First-principles data

We ran HSE06 on CdMg₃S₈Zn₄ (Pm) (remark: doubtful: it includes the strain energy of another functional's geometry) and found that its energy of mixing from Mg3Zn5S8 and Mg3Cd5S8 in the Pm structure is 5.030 meV/atom.